First-principles data

## (0 0 1)-oriented ordered Ge$_{0.5}$Si$_{0.5}$O$_2$ surface (P2$_1$/c), slab thickness = 7.0 Å
DFT-PBEsol results
ionization potential: 7.18 eV

## (10$\bar{1}$0)-oriented 4H-zinc monosulfide surface, slab thickness = 6.7 Å
PBEsol+D3 results
ionization potential: 6.06 eV
experimental value: ZnS (phase not stated): ionisation energy = 7.5 eV

## hexagonal La2O3 (P-3m1), (0001) surface, 6.0 Å film
DFT-PBEsol results
ionization potential: 5.63 eV

## CuGaSSe (P3m1), (11-20) surface, 7.7 Å film
DFT-PBE results
ionization potential: 5.11 eV

## BeSnAs2 (R3m), (11-20) surface, 8.0 Å film
BLYP+D3(BJ) results
ionization potential: 4.55 eV

## (0 1 0)-oriented dicalcium stannate surface (Pbam), slab thickness = 9.7 Å
DFT-PBEsol results
ionization potential: 5.21 eV

## (1 1 0)-oriented Li$_2$ClF surface (P4/mmm), slab thickness = 7.2 Å
PBEsol+D3(BJ) results
remark: doubtful: the cells may differ in a second way, such as a distortion that only some of them made, so their differences needn't come from the stated change
ionization potential: 7.34 eV

## (11$\bar{2}$0)-oriented GeSi$_2$ surface (P3m1), 5.9 Å thick hydrogen-passivated film
DFT-PBEsol results
ionization potential: 4.73 eV

## (0 1 0)-oriented disilicon dinitride oxide surface (Cmc2$_1$), slab thickness = 5.5 Å
DFT-PBEsol results
ionization potential: 6.41 eV

## (11$\bar{2}$0)-oriented anti-CdCl2-type dicesium oxide surface, slab thickness = 10.3 Å
HSEsol results
ionization potential: 2.78 eV

## (1 0 0)-oriented GaPSe$_4$ surface (I$\bar{4}$), slab thickness = 6.0 Å
DFT-PBE results
ionization potential: 5.78 eV

## orthorhombic palladium disulfide, free-standing 2D crystal, 2L
DFT (LDA) results
ionization potential: 5.42 eV

## Al2GeSiO7 (Cm), (010) surface, 7.8 Å film
PBE0@PBE results
ionization potential: 9.10 eV

## Sc2S3 (C2/m), (010) surface, 16.4 Å film
DFT-PBEsol results
ionization potential: 5.42 eV

## (0 1 0)-oriented HfSr$_2$O$_4$ surface (Pbam), slab thickness = 15.5 Å
PBE0@PBE results
ionization potential: 5.90 eV

## In2PAs (P3m1), (11-20) surface, 4.3 Å film
WC results
ionization potential: 5.39 eV